DFT results

According to DFT (PBE), the point defect Al_Si in tetragonal RuLaSi (P4/nmm, tetragonal) (substitution level 1/8) has an electronic DOS in a window of about ±0.4 eV centered on the Fermi energy of 0.725 states/eV per atom.

At the r2SCAN+D3(BJ)-ATM level, the (010) face of monoclinic AlAsN2O (Cc, monoclinic) (t_film = 11.6 Å) shows an ionisation energy of 6.62 eV.

At the DFT (PBEsol) level, the point defect V_Hf⁰ (8-fold site) in tetragonal SnHf2SiO8 (I-4m2, tetragonal) (24-site supercell) shows a theoretical largest spacing between adjacent energy levels near the Fermi level of 2.147 eV.

According to PET-OMat-S (machine-learned potential), orthorhombic ordered Ge0.3Si0.7 (Imm2, orthorhombic) has a heat of formation of 0.01 eV per atom.

At the DFT (PBEsol) level, the point defect W_Mo in monoclinic MoB (C2/c, monoclinic) (substitution level 1/14) shows an electronic DOS in a window of about ±0.4 eV centered on the Fermi energy of 0.429 states/eV per atom.

At the optB86b-vdW level, monoclinic LiAsSe2 (C2/m, monoclinic) (remark: doubtful: it includes the strain energy of another functional's geometry) shows a heat of formation of -0.56 eV per atom.

At the WC level, the (110) surface of α-Sn (Fd-3m) (4.7 Å film, hydrogen-capped) shows an ionisation energy of 4.88 eV.

At the WC level, the (001) face of tetragonal AlLiO2 (P41212, tetragonal) (t_film = 6.3 Å) shows a surface energy of 1.82 J/m².

According to RPBE, the (11-20) surface of layered LiCoO2 (R-3m) (7.0 Å film) has a vacuum work function of 4.02 eV. Measurements on LiCoO2 (R-3m) find a work function of 4.36 eV (p-type).

According to DFT (PBEsol), the point defect Pd_Ag in L12 Au3Ag (Pm-3m, cubic) (substitution level 1/8) has an electronic DOS in a window of about ±0.4 eV centered on the Fermi energy of 0.291 states/eV per atom.

At the PBEsol+D3(BJ) level, the point defect I_Se in trigonal Se (P3121, trigonal) (substitution level 1/27) (remark: doubtful: it includes the strain energy of another functional's geometry) shows a substitutional energy of 0.44 eV.

According to DFT (r2SCAN), trigonal SnCdPbTe3 (P3m1, trigonal) has a heat of formation of -0.38 eV per atom.

According to DFT (PBEsol), monoclinic GeHf2SnSi2N8 (Pm, monoclinic) has a CBM effective mass of 0.40 mₑ.

At the MACE-MPA-0 (machine-learned potential) level, the (110) face of rock-salt BaS (Fm-3m, cubic) (t_film = 6.7 Å) shows a surface energy of 0.72 J/m².

According to PBE+D3(BJ), a sheet of trigonal PtSeTe (P3m1, trigonal) (4L) has an energy of cleavage of 0.93 J/m².

At the DFT (r2SCAN) level, the (010) face of monoclinic ordered Sn0.5Ge0.5 (P21/m, monoclinic) (film thickness: 4.4 Å, termination: H) shows an EA of 3.41 eV.